PBE run on AlGaZnO4 (R3m) (remark: doubtful) finished: hole mass (harmonic mean over directions) = 1.231 m_e
rev-vdW-DF2 run on GeTiO3 (R-3), sheet, 2 layers finished: hole mass (harmonic mean over directions) = 0.727 m_e
LDA run on tetragonal SrTiO3 (I4/mcm) (remark: doubtful) finished: hole mass (harmonic mean over directions) = 1.550 m_e
LDA run on TiBrCl (P4/nmm, tetragonal) finished: hole mass (harmonic mean over directions) = 1.725 m_e, elastic constant C11 = 50.63 GPa, elastic constant C12 = 136.2 GPa, elastic constant C13 = 12.57 GPa, elastic constant C33 = 173.8 GPa, elastic constant C44 = 13.44 GPa
r²SCAN run on Pb3GeSe4, atomically thin sheet finished: hole mass (harmonic mean over directions) = 0.262 m_e
r2SCAN+D3(BJ) run on Na3BSe2S (Cc, monoclinic) finished: hole mass (harmonic mean over directions) = 1.731 m_e, energy of mixing from Na3BS3 and Na3BSe3 in the C2/c structure = 2.345 meV/atom
r2SCAN+rVV10 run on lead bromide (PbBr2) (P63mc, hexagonal), atomically thin sheet, 1 layer (remark: doubtful) finished: hole mass (harmonic mean over directions) = 2.467 m_e
mBJ run on CsK3Ag4O4 (Imm2, orthorhombic) finished: hole mass (harmonic mean over directions) = 1.731 m_e
PBE+D3(BJ) run on tetragonal copper(I) iodide, atomically thin sheet, 3 layers finished: hole mass (harmonic mean over directions) = 0.497 m_e
SCAN run on Cs2SnPbCl3Br3 (Pm) finished: hole mass (harmonic mean over directions) = 0.217 m_e
BLYP+D3 run on GaAl4P5 (I-4m2, tetragonal) finished: hole mass (harmonic mean over directions) = 0.323 m_e
PBE run on ScGe2SbSe5 (P3m1, trigonal) finished: hole mass (harmonic mean over directions) = 0.806 m_e
RPBE run on HfZrSiGeO8 (I-4m2, tetragonal) finished: hole mass (harmonic mean over directions) = 2.916 m_e
PBE+D3(BJ) run on alpha-mercuric iodide, atomically thin sheet, 2 layers finished: hole mass (harmonic mean over directions) = 0.740 m_e
r²SCAN run on Bi2Sb2SeSTe4, atomically thin sheet finished: hole mass (harmonic mean over directions) = 0.476 m_e, energy of mixing from BiSbSeTe2 and BiSbSTe2 as such sheets = 1.995 meV/atom
LDA run on GeCrTe3 (R-3, rhombohedral), atomically thin sheet, 2 layers (remark: doubtful: the gap is so narrow that the bands may be inverted) finished: hole mass (harmonic mean over directions) = 0.218 m_e
PBE run on MgZn7S8 (P3m1, trigonal) finished: hole mass (harmonic mean over directions) = 0.465 m_e, energy of mixing from ZnS and MgS in the P63mc structure = 4.748 meV/atom
PBEsol run on In6AlGaN8 (Cm) finished: hole mass (harmonic mean over directions) = 0.181 m_e, energy of mixing from In3GaN4 and In3AlN4 in the Cm structure = 0.446 meV/atom
LDA run on Be2LaScO5 (Cc, monoclinic) finished: hole mass (harmonic mean over directions) = 1.237 m_e
PW91 run on In2TeSe (R3m, rhombohedral) (remark: doubtful: the gap is so narrow that the bands may be inverted) finished: hole mass (harmonic mean over directions) = 0.156 m_e
PBE run on YScTa2O8 (P2, monoclinic) (remark: doubtful) finished: hole mass (harmonic mean over directions) = 2.801 m_e
LDA run on SnPtS4 (P2/m, monoclinic) finished: hole mass (harmonic mean over directions) = 0.462 m_e
PBE run on Sn4SeS7 (R3m, rhombohedral) (remark: doubtful) finished: hole mass (harmonic mean over directions) = 0.813 m_e
r2SCAN+D3(BJ)-ATM run on Zr4S5O3 (Pm, monoclinic) finished: hole mass (harmonic mean over directions) = 0.671 m_e
PBEsol run on MgCd2Te3 (Cm, monoclinic) (remark: doubtful: it relaxed to a cell whose proportions differ from the given one's by over 8%) finished: hole mass (harmonic mean over directions) = 0.235 m_e
PBE run on Be2Zn3S2Te3 (Cm) finished: hole mass (harmonic mean over directions) = 0.276 m_e
PBE run on Al6As3Sb2P (Cm, monoclinic) finished: hole mass (harmonic mean over directions) = 0.241 m_e
PBE+D3(BJ) run on Sn4TeS3Se4 (P3m1, trigonal), atomically thin sheet, 2 layers finished: hole mass (harmonic mean over directions) = 0.397 m_e
PBEsol run on Rb2Cu2Ti2P3N (Fmm2, orthorhombic) (remark: doubtful) finished: hole mass (harmonic mean over directions) = 0.527 m_e
r²SCAN run on BaSr2Si6N2O12 (P-3, trigonal) finished: hole mass (harmonic mean over directions) = 2.194 m_e, energy of mixing from Ba3Si6N2O12 and Sr3Si6N2O12 in the P-3 structure = 3.008 meV/atom
LDA run on InGa2Al2Sb2As3 (Cm) finished: hole mass (harmonic mean over directions) = 0.094 m_e, energy of mixing from InGa2Al2Sb5 and InGa2Al2As5 in the Cm structure = 14.18 meV/atom
PBEsol run on Cs2AgInCl2F4 (I4/mmm, tetragonal) finished: hole mass (harmonic mean over directions) = 1.263 m_e